{"formula": "Y5IrZn4(110) slab", "sg": "P4/mmm", "case": "film 9.9 angstroms in thickness", "xc": "HSE12", "theoretical VBM–CBM gap [eV]": 0.00}
{"formula": "RuCuZn2", "case": "(110) film, about 8 Å thick, with Ag for the outermost Cu", "xc": "MGGAC", "theoretical VBM–CBM gap [eV]": 0.00}
{"formula": "MgNi2In", "case": "(10-10)-oriented film, around 11 Å in thickness, indices relative to the ordered structure's axes, outermost In exchanged for Tl", "xc": "LDA", "theoretical VBM–CBM gap [eV]": 0.00}
{"formula": "Zn2Al7(10-10) slab", "sg": "P-31m", "case": "film 16.9 angstroms in thickness", "xc": "r2SCAN+D3(BJ)", "theoretical VBM–CBM gap [eV]": 0.00}
{"formula": "Y3Ru2Zn", "sg": "P4/mmm", "case": "(110) surface, 9.6 Å film", "xc": "PBEsol", "theoretical VBM–CBM gap [eV]": 0.00}
{"formula": "Y3Sc7(100) slab", "sg": "C2/m", "case": "film 8.3 angstroms in thickness", "xc": "r2SCAN+D3(BJ)-ATM", "theoretical VBM–CBM gap [eV]": 0.00}
{"formula": "LiAuHg4In2S8", "sg": "Pm", "xc": "r2SCAN+D3(BJ)+SOC", "theoretical VBM–CBM gap [eV]": 1.10}
{"formula": "MnPt3(0001) slab", "sg": "P63/mmc", "case": "film 4.5 angstroms in thickness", "xc": "HSE06", "theoretical VBM–CBM gap [eV]": 0.00}